When Ag2 Cd1 Ge1 O4 (space group #15) is calculated with DFT (r2SCAN), the net magnetic moment is 0.00 μB per atom.